Calculated properties

Sc2RuCo [P4/mmm], Mn substituting for Co, 1 in 8 by r2SCAN → substitution energy -0.7 eV